Computed values

* AlSiTe in No. 166: DFT-r2SCAN electronic part of the relative permittivity at the r²SCAN level 7.80